A neutral Fe-on-Hf antisite in cubic HfFeCo4 (F-43m, No. 216) (calculated in a cell of 24 atoms) was studied in GGA-PBEsol, where its density of states within about 0.4 eV of the Fermi level equals 1.219 states/eV per atom, its spin polarisation near the Fermi level equals -57.44 %, its net spin moment of the cell equals 35.09 μB and its largest spin moment on one atom equals 2.801 μB.
InAl3N2As2 (P3m1) was studied in PET-OMat-S (machine-learned potential), where its volume equals 18 Å³/atom.
Within BEEF-vdW, a Se substitutional on Al in orthorhombic yttrium orthoaluminate (1-in-8 replacement) is found to have a net spin moment of the cell of 1 μB and a largest spin moment on one atom of 0.443 μB.
Within TM, the orthorhombic Ca6PdAu5(0 1 0) surface (Cmmm, No. 65) (7.5 Å thick film) (remark: doubtful) is found to have a density of states within about 0.2 eV of the Fermi level of 0.544 states/eV per atom.
Within HSE, Pb substituting for Si in bridgmanite (MgSiO3) (Pnma) (25% Pb) is found to have a lattice constant a of 5.042 Å, a lattice constant b of 7.520 Å, a lattice constant c of 4.867 Å, a mean distance from the doped site to its 6 nearest neighbours of 2.138 Å and a change in volume per atom of 13.90 %.
A N substitutional on O (site 6 of 6) in monoclinic MnI2O6 (P2_1, No. 4) (8.33% N substitution) was studied in PBEsol+DMFT (remark: not the ground state), where its largest lasting moment of a d shell in the paramagnet equals 4.802 μB and its largest instantaneous moment of a d shell equals 4.823 μB.
Within GGA-PBEsol, NbPtCu3Ni (R3m) (remark: doubtful: the average over energy may be far from the value at the Fermi level itself, and can even change the other way) is found to have a density of states within about 0.4 eV of the Fermi level of 0.519 states/eV per atom.
Within HSE, La4SbTe7 (P-4m2) (remark: doubtful) is found to have a density of states within about 0.4 eV of the Fermi level of 0.151 states/eV per atom.